We ran r2SCAN-L on AlCaGa3 (No. 107) (pressurized to 4 GPa) and found that its N(E) within ~0.2 eV of EF is 0.177 states/eV per atom.